Task: estimate the HSE06 result for triclinic IrP3O9 [P-1, #2].
Answer: lattice contribution to the thermal conductivity at 300 K, maximum over all directions (Boltzmann transport, HSE06) 6.75 W m-1 K-1

Q: What does r2SCAN give for the (112) facet of tetragonal Ba2PdGa7 [P-4m2, #115]?
A: The surface energy per unit area is 0.78 J/m2.

Task: estimate the r2SCAN result for full-Heusler Co2TiSi.
Answer: density 6.90 g/cc, energy relative to the most stable decomposition products -98 meV/atom, cohesive energy (E_coh) 5.39 eV/atom and total DOS at the Fermi energy 0.20 per eV per atom

Q: What does r2SCAN give for the (001) facet of monoclinic CaGa2As2 [P2/m, #10]?
A: The surface energy per unit area is 0.50 J/m2.

Task: estimate the G0W0@r2SCAN result for hexagonal HfZr2N [P63/mmc, #194] (start: r²SCAN).
Answer: G0W0 quasiparticle lifetime of electrons 2 eV above the Fermi level 4.1 fs, inelastic mean free path (IMFP) of 2 eV electrons from G₀W₀ 1.6 nm, hot-hole lifetime at 2 eV (G0W0) 2.1 fs, hot-hole inelastic mean free path λ_h at 2 eV from one-shot GW 0.53 nm and inelastic mean free path (IMFP) of 5 eV electrons from G₀W₀ 0.5 nm

Q: What does r2SCAN give for tetragonal Zr5Si2Bi [I4/mcm, #140]?
A: The bulk modulus B is 122 GPa.

Task: estimate the HSE06 result for YCu2ScTe4 [P2/m].
Answer: calculated E_g^dir 1.30 eV, calculated band gap in the presence of spin-orbit coupling 0.69 eV, density 5.79 g/cc and energy relative to the most stable decomposition products 22 meV/atom

Task: estimate the the Boltzmann equation for a metal (on r2SCAN's electron-phonon coupling, with PBEsol's spin-orbit correction) result for orthorhombic ScHf3N4 [Cmmm, #65] (spin-orbit: if heavy).
Answer: phonon contribution to the electrical resistivity at 300 K 15.24 μΩ cm, r2SCAN electron-phonon resistivity at 300 K in the lowest-resistivity direction, including any SOC correction 14.34 μΩ cm, ρ_max/ρ_min over directions (r2SCAN, SOC-corrected where applicable) 1.10, electron mean free path λ (300 K) 6.0 nm, τ_Drude (300 K, r2SCAN, SOC-corrected where applicable) 5.8 fs and 300 K resistivity of 8-nm-wide square nanowires from r2SCAN, corrected for spin-orbit interaction where applicable 23.5 μΩ cm

Task: estimate the r2SCAN result for AgIn(SeO4)2 [C2/m].
Answer: density 4.82 g/cc, energy relative to the most stable decomposition products 1 meV/atom and cohesive energy (E_coh) 3.64 eV/atom

Q: What does Meep, on r2SCAN with the gap of HSE06 give for orthorhombic BaCaTi2O6 [Amm2, #38]?
A: The metalens zone efficiency at 633 nm is 40.7 %.

Task: estimate the HSE06 result for tetragonal LiAlSe2 [I-42d, #122].
Answer: HSE06 lattice thermal conductivity in the a direction at 300 K from the phonon BTE 10.96 W m-1 K-1, lattice thermal conductivity κ_b at 300 K from HSE06 BTE calculations 10.96 W m-1 K-1, c-axis κ_l at T = 300 K obtained by solving the BTE at the HSE06 level 14.43 W m-1 K-1, Λ_50 at 300 K (phonon BTE, HSE06) 145.0 nm, orientation-averaged phonon thermal conductivity at 300 K excluding phonon-isotope scattering (BTE with the HSE06 hybrid functional) 12.79 W m-1 K-1 and proportion of heat-carrying phonon scattering due to 4-phonon interactions at 300 K (Peierls-Boltzmann equation, HSE06 hybrid functional) 12.7 %

Q: What does r2SCAN+rVV10 give for orthorhombic ZrPd2 [Immm, #71]?
A: The elastic shear modulus is 39 GPa and the E is 107 GPa.

Q: What does HSE06 give for orthorhombic Al4GeO7 [Pmn21, #31]?
A: The lattice contribution to the thermal conductivity at 300 K, maximum over all directions (Boltzmann transport, HSE06) is 9.19 W m-1 K-1.

Task: estimate the r2SCAN result for orthorhombic MnGe2Se4 [Pnma, #62].
Answer: largest local moment 4.41 μ_B, saturation magnetization 0.00 T and FM stabilisation energy against the most favourable competing order -22 meV per magnetic atom

Q: What does DD-r2SCANH with spin-orbit coupling give for chalcopyrite MgGeAs2?
A: The calculated band gap is 1.61 eV.

Q: What does r2SCAN with the gap of G0W0@r2SCAN, with independent particles give for cubic BaTiO3 (gap: G0W0, wavelength: 248, period: 100, width: 30, height: 150)?
A: The n_film(248 nm) is 2.95 and the imaginary refractive index k of the film at 248 nm is 0.92.